- Ta3VO10 (Pm), -1% uniaxial deformation along [010]: PET-OMat-S (machine-learned potential) atomic volume 13.7 Å3/atom